Compound, Symmetry, Method, Remark, Result
MgScPtRh, "F-43m, No. 216", DFT-r2SCAN, doubtful, electronic DOS in a window of about ±0.2 eV centered on the Fermi energy 0.415 states/eV per atom
NbPt2Cu, Pmmm, SCAN, -, electronic DOS in a window of about ±0.2 eV centered on the Fermi energy 0.472 states/eV per atom; average Fermi velocity 6.046 10⁵ m/s
V7Al, "Cmmm, No. 65", DFT-r2SCAN, -, electronic DOS in a window of about ±0.2 eV centered on the Fermi energy 1.212 states/eV per atom
RuNiAl2, "Fm-3m, No. 225", DFT (LDA), -, electronic DOS in a window of about ±0.2 eV centered on the Fermi energy 0.391 states/eV per atom; average Fermi velocity 4.630 10⁵ m/s